Within r2SCAN meta-GGA, Hf2CSb [R-3m, no. 166] (keeping the Ti2CSb lattice) is found to have a phonon resistivity ρ_ph perpendicular to c at T = 300 K of 19.13 μΩ·cm, a phonon-induced electrical resistivity in the c direction at 300 K of 44.65 μΩ·cm, an electron-phonon coupling strength λ of 0.643 and an electron mean free path λ (300 K) of 4.699 nm.